Simulation summary

Within r2SCAN+rVV10, Sc2BiAs (space group P63/mmc) is found to have a formation energy from the elements of -1.22 eV atom⁻¹.
Within r2SCAN+U, As2 Mg5 O10 (space group P-1) is found to have a formation energy from the elements of -2.41 eV atom⁻¹.
Within r2SCAN meta-GGA, Co2 Nb3 Si1 (space group Fd-3m) (treated as non-magnetic) is found to have a formation energy from the elements of -0.32 eV atom⁻¹.
Within r2SCAN+U, Li2 Ni1 O20 P4 Ti4 (space group P-1) is found to have a formation energy from the elements of -2.80 eV atom⁻¹.
olivine-type Mg2SnS4 was studied in HSE06 hybrid DFT, where its formation energy from the elements equals -1.09 eV atom⁻¹.
Ba1 Cd1 O1 Te1 (space group P6_3mc) was studied in r2SCAN meta-GGA, where its formation energy from the elements equals -1.75 eV atom⁻¹.
Within r2SCAN+rVV10, Li2 Se4 Sn1 Zn1 (space group I-42m) is found to have a formation energy from the elements of -0.92 eV atom⁻¹.
Cu2 Hg1 S1 Se3 Si1 (space group Cm) was studied in r2SCAN+rVV10, where its formation energy from the elements equals -0.38 eV atom⁻¹.